| Formula | Space group | System | Method | Remark | Result |
|---|---|---|---|---|---|
| Au2Ag3Zn6 | - | thin (001)-oriented layer, about 10 Å thick (on the ordered crystal's own axes), with Hg for the outermost Au | GGA-PBEsol | doubtful | average DOS within approximately ±0.2 eV of the Fermi level 0.351 states/eV per atom |
| GdAg2 | I4/mmm | - | v2-sregTM | - | average DOS within approximately ±0.2 eV of the Fermi level 0.482 states/eV per atom; Fermi-surface average of vF 4.905 10⁵ m/s; spin polarisation of the electronic states near the Fermi level 2.20 %; highest spin magnetic moment among all atomic sites 6.870 μB |
| Y3PSb2(1 0 0) surface | I4/mmm, No. 139 | 8.4 Å film | WC | - | average DOS within approximately ±0.2 eV of the Fermi level 0.264 states/eV per atom |
| Mg5Cu | - | thin (10-10)-oriented layer, about 9 Å thick ({11-20} on the underlying hexagonal axes) | optB88-vdW | - | average DOS within approximately ±0.2 eV of the Fermi level 0.484 states/eV per atom |